Calculated properties

We ran DFT-PBE on Ni3ZnO4 (space group Pm-3n) and found that its electronic density of states near the Fermi level (within about 0.4 eV) is 0.352 states/eV per atom.
We ran LAK on Rb2KVF6 (space group Fm-3m) and found that its calculated energy gap is 0.00 eV.
When PbSiGe2 (space group P3m1) (under biaxial strain of -0.75% in the (0001) plane) is calculated with DFT (LDA) (remark: doubtful: it includes the strain energy of another functional's geometry), the strain energy is -4.855 meV per atom.
We ran PBE+D3(BJ) on Pt2SSe3 (space group P3m1) and found that its V/N is 19.1 Å3/atom.